Calculated properties

1. aluminium nitride, 2D sheet, -0.8% equibiaxial in-plane strain: rev-vdW-DF2 (remark: without LO-TO splitting) highest optical phonon frequency at Γ 895 cm-1
2. Mg<sub>3</sub>CTe (No. 221), (001) plane strained biaxially by +2.4%, remaining dimensions unchanged: PBEsol (remark: without LO-TO splitting) highest optical phonon frequency at Γ 523 cm-1